Computed values

optB88-vdW//r2SCAN+rVV10 predicts that bis(ethylcyclopentadienyl)ruthenium adsorbed on a full inhibitor layer of 2,2,6,6-tetramethyl-3,5-heptanedione (enol) (bound by Hthd + OH* → C11H19O2* + H2O; 1.4 per nm²) on amorphous SiO2 film surface with an areal OH density of 4.1/nm² (slab cell with a surface area of 1.45 nm²) (remark: not checked against measurements; one patch of a glass that a learned potential made; the reference layer relaxed to a lower form; the slab has a lower form) has an adsorption energy for molecular (undissociated) adsorption, negative if favorable of -1.19 eV.

optB88-vdW//r2SCAN+rVV10 gives imidazole adsorbed on NH2/NH-terminated amorphous Si3N4 (4.3 NH2/nm², 4.3 NH/nm²) (slab cell with a surface area of 1.16 nm²) (remark: not checked against measurements; one patch of a glass that a learned potential made; the slab has a lower form) an adsorption energy for molecular (undissociated) adsorption, negative if favorable of -1.00 eV.

r2SCAN+rVV10 gives HfCl4 adsorbed on a full inhibitor layer of pyridine (bound by pyridine → pyridine*; 2.5 per nm²) on clean (0001) surface of ruthenium (slab cell with a surface area of 1.57 nm²) (remark: not checked against measurements; the inhibitors move aside, over an unknown barrier) an adsorption energy for molecular (undissociated) adsorption, negative if favorable of -1.42 eV.

rev-vdW-DF2//r2SCAN+rVV10 predicts that dicarbonyl(methylcyclopentadienyl)(nitrosyl)molybdenum adsorbed on a full inhibitor layer of (dimethylamino)trimethylsilane (bound by SiMe3(NMe2) + H* → SiC3H9* + C2H7N; 2.7 per nm²), less one molecule per cell, on amorphous Al2O3 film surface with an areal OH density of 7.2/nm² (slab cell with a surface area of 1.11 nm²) (remark: not checked against measurements; one patch of a glass that a learned potential made; the slab has a lower form) has an adsorption energy for molecular (undissociated) adsorption, negative if favorable of -0.67 eV.

optB88-vdW//r2SCAN+rVV10 gives Mo(CO)6 adsorbed on a full inhibitor layer of benzaldehyde (bound by benzaldehyde → C7H5O* + ½ H2; 2.0 per nm²), less one molecule per cell, on clean (110) surface of tungsten (slab cell with a surface area of 1.48 nm²) (remark: not checked against measurements; the adsorbed molecule has taken so much charge that it has all but reacted) an adsorption energy for molecular (undissociated) adsorption, negative if favorable of -4.43 eV.